{"compound": "4H-SiC", "space_group": "P63mc", "system": "Ga on Si's site next to Sc on Si's site, 4H polytype, charge -1, spin 1/2, on the hexagonal site of Si and the quasi-cubic site of Si, about Cs symmetry, nucleus: Si with 4 C at 1.87 to 1.89 Å, 4.51 Å from the atom with the most spin, mean of 2 alike", "method": "HSE06", "remark": "the isotropic part lacks core polarization", "isotropic hyperfine constant a(²⁹Si) [MHz]": -4.26, "b(²⁹Si) (A∥ = a + 2b) [MHz]": -1.97}
{"compound": "diamond cubic elemental silicon", "space_group": "Fd-3m", "system": "Au_{Si}-Bi_{Si} complex, charge -1, spin 1/2, about C1 symmetry, nucleus: Si with 3 Si at 2.32 to 2.36 Å and 1 Au at 2.38 Å, with the most spin", "method": "r²SCAN on HSE06 geometries", "remark": "the isotropic part lacks core polarization", "isotropic hyperfine constant a(²⁹Si) [MHz]": -106, "b(²⁹Si) (A∥ = a + 2b) [MHz]": -23.5}
{"compound": "hafnon (hafnium(IV) silicate)", "system": "B_{Si}-Si_{Hf} complex, charge 0, spin 1/2, about C1 symmetry, nucleus: Si with 4 O at 1.59 to 1.66 Å, 3.13 Å from the atom with the most spin", "method": "HSE06", "remark": "a lower, rearranged state exists; the isotropic part lacks core polarization", "isotropic hyperfine constant a(²⁹Si) [MHz]": 7.32, "b(²⁹Si) (A∥ = a + 2b) [MHz]": 0.81}
{"compound": "β-trisilicon tetranitride", "system": "P_{Si}-Ti_{Si} complex, charge 0, spin 1/2, about C1 symmetry, nucleus: Si with 4 N at 1.67 to 1.76 Å, 2.95 Å from the atom with the most spin", "method": "DD-PBE0 on HSE06 geometries", "remark": "the isotropic part lacks core polarization", "isotropic hyperfine constant a(²⁹Si) [MHz]": -22.8, "b(²⁹Si) (A∥ = a + 2b) [MHz]": -0.88}
{"compound": "zinc-blende SiGe", "space_group": "F-43m", "system": "point defect Co_{i}, an ordered alloy, charge 0, spin 3/2, about Td symmetry, nucleus: Si with 4 Ge at 2.40 Å, 4.61 Å from the atom with the most spin, mean of 12 alike", "method": "HSE06", "remark": "the isotropic part lacks core polarization", "isotropic hyperfine constant a(²⁹Si) [MHz]": -3.15, "b(²⁹Si) (A∥ = a + 2b) [MHz]": -0.50}